First-principles data

Task: estimate the PBE+D3(BJ) result for a sheet of InS (indium monosulfide) (P63/mmc) (4 layers).
Answer: energy of cleavage 0.3 J m⁻²

Task: estimate the PBE result for a silver atom occupying a hafnium lattice site (Ag_Hf) in ordered Ti0.5Hf0.5O2 (F-43m) (1 in 4) (remark: doubtful: it includes the strain energy of another functional's geometry).
Answer: energy of substitution 13.4 eV

Q: What does PBEsol give for the (010) facet of ordered W0.75Mo0.25 (Cmmm) (6.7 Å film)?
A: The surface formation energy is 3.5 J m⁻².

Q: What does PBE+D3(BJ) give for the (110) facet of CdSnS2 (P4/mmm) (8.4 Å film)?
A: The surface formation energy is 0.5 J m⁻².